* alpha-quartz SiO2 (P3221), B on Si's site next to Ge on Si's site: HSE06 hybrid DFT binding energy Eb for (B(Si)-Ge(Si))^× from B(Si)^× + Ge(Si)^× (positive means attraction) 0.10 eV
* NiPd4 (No. 139), neutral vacancy on the Ni sublattice, Ni-rich growth conditions: r2SCAN meta-GGA ΔEf 1.09 eV